First-principles data

| compound | theory | E − E_initial [eV] |
|---|---|---|
| Si:B (1 B added, 4 Si removed, charge −2, geometry 456369) | PBEsol | -1.68 |